crystal  symmetry  case  functional  result
Ba  Im-3m  +1.2% uniaxial strain along [111]  LDA  D(E) averaged from about 0.2 eV below to about 0.2 eV above E_F 1.232 states/eV per atom; average Fermi velocity 3.890 10⁵ m/s; unscreened plasma energy averaged over polarisation directions 3.464 eV; ω_p (basal plane) 3.467 eV; free-carrier plasma energy in the c direction 3.458 eV; ρ × λ (directional average) 21.39 10⁻¹⁶ Ω m²
AuSn3  Pm-3m  on the lattice of AuCu3  r2SCAN  D(E) averaged from about 0.2 eV below to about 0.2 eV above E_F 0.280 states/eV per atom; average Fermi velocity 13.14 10⁵ m/s